r2SCAN on r2SCAN+rVV10 geometries gives an O atom (in CO; bonded to C) of reacted CO (inserted into a surface Si-Si bond) on silicon (100) surface (2×1) whose dimers each carry one hydrogen atom and one OH group, with all the groups on the same side of the row (at a coverage of 0.85/nm²) (remark: other products may be lower) a ground-state partial charge on O from Bader analysis of -1.11 e.
ωB97M-V//ωB97X-D3(BJ) predicts that the gas-phase dissociative electron attachment e⁻ + GaMe2(NSi2H6) → GaMe(NSi2H6)⁻ + CH3 (remark: not checked against measurements) has a thermochemical onset at 0 K of 1.41 eV.
r2SCAN-D4//ωB97X-D3(BJ) predicts that the reactant adduct of the vapor-phase abstraction step TaF5 + SiH3 → TaF4 + SiH3F (spin-1/2 state) (remark: not checked against measurements; strong spin-orbit coupling is left out) has an enthalpy at 298 K with respect to the infinitely separated reactants of -23.4 kJ mol⁻¹.
HSE06 + Boltzmann transport with a constant mean free path predicts that CaCu5-type LaCu5 (P6/mmm) (r2SCAN structure) (remark: the same calculation in r2SCAN missed its lab check; so anisotropic that a polycrystal's value can lie far from the mean) has an apparent carrier conc. n_Hall at 295 K (from magnitude of avg. RH) of 2.22 ×10²² cm⁻³ and a Hall mobility at 295 K normalized to a 1 nm mean free path of 2.78 cm²/(V s).